{"compound": "OH-terminated α-cristobalite SiO2(101) with 4.9 single Si-OH groups per nm²", "system": "band of the bend of CH bonded to two C and Ru (mixed with the C-C stretch of CH bonded to two C and Ru; the 4th highest in wavenumber of 5 such; one mode per cell) at the reacting site before the step O-Ru(C5H5)* + H2O → O-Ru(OH)* + CpH (earlier: RuCp2 binds at O-H and loses Cp as CpH), 1.6 nm² cell", "method": "r²SCAN+rVV10", "share of the named motion in the band [%]": 45}